When hexagonal AlCoNd3S7 (P6_3, no. 173) is calculated with r²SCAN, the largest spin moment within a sphere without 4f moments is 2.45 μB and the best other order less best altermagnet is -3.7 meV per magnetic atom.